HSE06 on r²SCAN+rVV10 geometries run on polar Pca2₁ Hf0.5Zr0.5O2 with cation-site fractions of 6.25% La and 6.25% Ta, Hf14Zr14La2Ta2O64 SQS (one configuration), (001) film strained biaxially by +2%, collective polarization reversal, anions crossing the cation planes, Pbcm-mediated finished: calculated E_gap (at the transition state) = 4.97 eV
r²SCAN+rVV10 run on amorphous GeSe, one H2 molecule, at one cell's lowest site, centred 2.78 Å from the nearest atom of the undisturbed glass, closest contact H to Se 2.73 Å, at rest (remark: a learned potential made the glass) finished: harmonic vibrational frequency of the guest's highest mode with the glass atoms frozen = 4230 cm-1, guest harm. vib. freq. (2nd highest, glass fixed) = 450 cm-1, 3rd highest harmonic frequency of the guest (host atoms fixed) = 400 cm-1, ω_harm of the guest (4th highest mode, fixed host) = 360 cm-1, ω_harm of the guest (5th highest mode, fixed host) = 220 cm-1, ω_harm of the guest (6th highest mode, fixed host) = 170 cm-1